PBEsol ΔSCF on r2SCAN+rVV10 geometries predicts that a surface Ti atom (bonded to 5 O, and to F of the adsorbate; 0.7 Å below the adsorbate-free surface's top heavy atom; one of 2 alike) beside intact adsorbed ClF3 on bare anatase TiO2(101) (coverage 0.86 per nm²) (remark: its lab check passed, but had no case like this; its calibration, in a metal, may not carry over; at best metastable, as a reacted form is lower; less sure for a transition metal in a compound) has a Ti 2p3/2 core ionization energy (relative to the vacuum level of the surface with no adsorbate, calibrated using one experimental peak) of 462.99 eV.

r2SCAN ΔSCF on r2SCAN+rVV10 geometries predicts that a surface Ti atom (bonded to 2 N, and to 3 O of the adsorbate; 1.4 Å above the adsorbate-free surface's top heavy atom) beside reacted O3 (split into HO2 (with H from the slab, on Ti) and O (on Ti)) on NH/TiN(111) (1 ML, bulk-continuation N sites) (adsorbed at a surface density of 1.08 × 10¹⁴ per cm²) (remark: its lab check passed, but had no case like this; an idealized termination; its calibration, in a metal, may not carry over; other products may be lower) has a binding energy of the Ti 2p3/2 photoemission line (zero at the Fermi level, calibrated using one measured line) of 455.34 eV.